DFT results

CAM-B3LYP gives zinc metasilicate (ZnSiO₃) (No. 38) a computed smallest direct gap of 8.055 eV.
PBEsol gives Ge2 In1 Li1 O6 (No. 146) a computed smallest direct gap of 1.988 eV.
r2SCAN predicts that magnesium titanate (MgTiO₃) (No. 36) has a computed smallest direct gap of 2.906 eV. As measured, MgTiO3 (R-3) has a band gap of 3.7 eV (298 K).
HSE06 predicts that Cl4 In2 Se1 (No. 139) has a computed smallest direct gap of 2.729 eV.
HSE06 predicts that Cl2 Ge2 La2 O1 S3 (No. 6) has a computed smallest direct gap of 1.976 eV and a hole mass (harmonic mean over directions) of 1.692 m_e.
HSE06 predicts that Mg2ZnO3 (P-6m2) (+1% biaxial strain in the (0001) plane) has a computed smallest direct gap of 4.195 eV.
PBE0 predicts that ordered Sn₀.₈Ge₀.₂Te (No. 166) has a computed smallest direct gap of 0.682 eV.
HSE06 predicts that Cu2 La1 S4 Y1 (No. 164) has a computed smallest direct gap of 3.442 eV.
DD-RSH-CAM gives Al4 N3 P1 (No. 8) a computed smallest direct gap of 1.591 eV.
AM05 predicts that Bi1 Cu1 O2 (No. 194) (using the YCuO₂ cell parameters) has a computed smallest direct gap of 1.396 eV.
HSE06 predicts that Cl1 Cs1 F1 (No. 139) has a computed smallest direct gap of 5.109 eV.
LDA predicts that As1 Au1 Sr2 (No. 160) (remark: doubtful: the gap is so narrow that the bands may be crossed or inverted) has a computed smallest direct gap of 0.300 eV.